the reaction MoF* → Mo* + F* on Si-terminated Mo3Si(110) precovered with 14.8 Si per nm², 1.35 nm² cell by harmonic transition-state theory on rev-vdW-DF2 (remark: this method missed its lab check on clean surfaces' barriers; the surface itself rearranges; the layer has a lower arrangement that the search missed; the barrier may be too high, as the path starts above the reactants' lowest state; the saddle has no imaginary mode on a rigid slab; a lower path, on which other bonds change too, may exist) => log10 kf(200 °C) in s⁻¹ 3.0, log10 kf(300 °C) in s⁻¹ 4.6, log10 kf(400 °C) in s⁻¹ 5.7